DFT results

According to PET-OMat, tetragonal Bi4Ta6Nb12O13 (P4/mmm) (temperature: 1600) has a maximum minus minimum axial CTE (300–1600 K, uMLIP MD) of 4.1 10⁻⁶/K.